Simulation summary

Task: estimate the r2SCAN+rVV10 result for Sn3Bi2Sb6 in R-3m.
Answer: states at the Fermi level 0.20 per eV per atom

Q: What does DFT-r2SCAN give for CrAlGe in Fdd2?
A: The states at the Fermi level is 0.39 per eV per atom.

Task: estimate the DFT-r2SCAN result for Y3Co4Si4 in Immm.
Answer: states at the Fermi level 0.51 per eV per atom

Task: estimate the DFT-r2SCAN result for Cr3Co3B8 in Pmm2.
Answer: states at the Fermi level 0.38 per eV per atom